Simulation summary

Formula & Symmetry & Case & Method & Result \\
\hline
In3VSe4 & I-43m & - & rVV10 & E$_f$ -0.48 eV per atom \\
MgCaAuAg & F-43m & - & GGA-PBEsol & lowest zone-center optical phonon frequency (negative if imaginary) 58.01 1/cm \\
KMgBi & P4/nmm & at 8 GPa & PET-MAD-S 1.6 (machine-learned potential) & lowest zone-center optical phonon frequency (negative if imaginary) 65.98 1/cm \\
Ti2Pt2GeSi & P-4m2 & - & mTASK & theoretical minimum direct energy gap 1.421 eV \\